CsNa$_{2}$Pb$_{2}$Br$_{7}$ (I4/mmm, No. 139) by r2SCAN+rVV10 => occupied Br 4p band center relative to the valence band maximum -2.24 eV
CsLa$_{2}$CuSe$_{4}$ (Cmcm, No. 63) by r2SCAN+rVV10 => occupied Cu 3d band center relative to the valence band maximum -1.51 eV, Se 4p electron count per atom (filled states) 4.8, occupied Se 4p band center relative to the valence band maximum -2.33 eV
Cs2ThI4Br2 (C2/m) by r2SCAN+rVV10 => occupied I 5p band center relative to the valence band maximum -1.00 eV, Br 4p electron count per atom (filled states) 5.4, occupied Br 4p band center relative to the valence band maximum -1.65 eV
Cs$_{2}$Li$_{2}$HfTe$_{4}$ (C222, No. 21) by r2SCAN+rVV10 => occupied Te 5p band center relative to the valence band maximum -1.58 eV
As$_{4}$Se$_{2}$S$_{3}$ (C2/c, No. 15) by r2SCAN+rVV10 => occupied S 3p band center relative to the valence band maximum -3.34 eV
RbGe2SbCl8 (P-1) by r2SCAN+rVV10 => occupied Sb 5s band center relative to the valence band maximum -7.48 eV, Sb 5p electron count per atom (filled states) 1.9, Cl 3p electron count per atom (filled states) 5.4, occupied Cl 3p band center relative to the valence band maximum -2.56 eV
Ag$_{2}$CdSiSe$_{2}$S$_{2}$ (Fmm2, No. 42) by DFT-r2SCAN => occupied Se 4p band center relative to the valence band maximum -2.92 eV, S 3p electron count per atom (filled states) 4.9, occupied S 3p band center relative to the valence band maximum -3.48 eV
CsKWS$_{4}$ (P2$_{1}$/m, No. 11) by r2SCAN+rVV10 => occupied S 3p band center relative to the valence band maximum -1.82 eV
RbNpSn$_{2}$Br$_{8}$ (P2/m, No. 10) by r2SCAN+U => occupied Sn 5s band center relative to the valence band maximum -5.45 eV, Sn 5p electron count per atom (filled states) 1.4, Br 4p electron count per atom (filled states) 5.4, occupied Br 4p band center relative to the valence band maximum -2.45 eV
Ga$_{2}$SbS$_{4}$ (P4/nnc, No. 126) by DFT-r2SCAN => occupied Sb 5p band center relative to the valence band maximum -2.89 eV, S 3p electron count per atom (filled states) 4.6, occupied S 3p band center relative to the valence band maximum -2.57 eV
Rb$_{4}$NaPa$_{3}$Se$_{8}$ (R-3m, No. 166) by r2SCAN+rVV10 => occupied Se 4p band center relative to the valence band maximum -3.38 eV
NaTlCd2Cl6 (C2/c) by r2SCAN+rVV10 => occupied Cl 3p band center relative to the valence band maximum -1.49 eV
Tl$_{2}$HgPdCl$_{6}$ (C2/m, No. 12) by r2SCAN+rVV10 => occupied Pd 4d band center relative to the valence band maximum -1.71 eV, Cl 3p electron count per atom (filled states) 5.4, occupied Cl 3p band center relative to the valence band maximum -2.67 eV
BaTeS3 (Pnma) by r2SCAN+rVV10 => occupied S 3p band center relative to the valence band maximum -1.95 eV
K3TlCl6 (P21/c) by r2SCAN+rVV10 => occupied Cl 3p band center relative to the valence band maximum -0.74 eV
Sn$_{3}$Se$_{2}$Cl$_{2}$ (C2/m, No. 12) by r2SCAN+rVV10 => occupied Cl 3p band center relative to the valence band maximum -3.79 eV
TlBaI$_{3}$ (R-3, No. 148) by r2SCAN+rVV10 => occupied I 5p band center relative to the valence band maximum -1.30 eV
WMoSeS$_{3}$ (P-6m2, No. 187) by r2SCAN+rVV10 => occupied S 3p band center relative to the valence band maximum -4.17 eV
CdGa$_{2}$Cl$_{8}$ (C2/m, No. 12) by r2SCAN+rVV10 => occupied Cl 3p band center relative to the valence band maximum -1.44 eV
BaCu$_{2}$P$_{2}$S$_{6}$ (P-1, No. 2) by DFT-r2SCAN => occupied S 3p band center relative to the valence band maximum -3.46 eV
Gd6IrI10 (P-1) by r2SCAN+rVV10 => occupied I 5p band center relative to the valence band maximum -4.11 eV
LuSeI (Pmmn, No. 59) by r2SCAN+rVV10 => occupied I 5p band center relative to the valence band maximum -1.68 eV
TlH$_{4}$Cl (C2/m, No. 12) by r2SCAN+rVV10 => occupied Cl 3p band center relative to the valence band maximum -1.71 eV
TlCaTiBr$_{6}$ (C2/c, No. 15) by r2SCAN+U+rVV10 => occupied Br 4p band center relative to the valence band maximum -2.41 eV